Computed values

Within r²SCAN+rVV10, a C atom (in C2H6N; bonded to 3 H and N; one of 2 alike) of the adsorbed product of the step SiMe3(NMe2) → SiMe3* + NMe2* on bare Ru(0001) (coverage 0.99 per nm²) (remark: the product may have lower forms) is found to have a shortest C–H bond length of 1.10 Å, a longest C–H bond length of 1.11 Å, a r(C-N) of 1.46 Å and a height relative to the topmost heavy atom of the surface before adsorption of 2.7 Å.
A C atom (in C4H11NSi; bonded to 3 H and N; one of 2 alike) of the adsorbed product of the step O-SiMe2(NMe2)* + H → O-SiMe(NMe2)(CH2)* + H2 (earlier: SiMe2(NMe2)2 binds at O-H and loses NMe2 as HNMe2) on α-cristobalite SiO2(101) with 4.9 single silanols per nm² (coverage 0.61 per nm²) was studied in r²SCAN+rVV10 (remark: the product may have lower forms), where its shortest C–H bond length equals 1.09 Å, its longest C–H bond length equals 1.10 Å, its r(C-N) equals 1.47 Å and its height relative to the topmost heavy atom of the surface before adsorption equals 1.7 Å.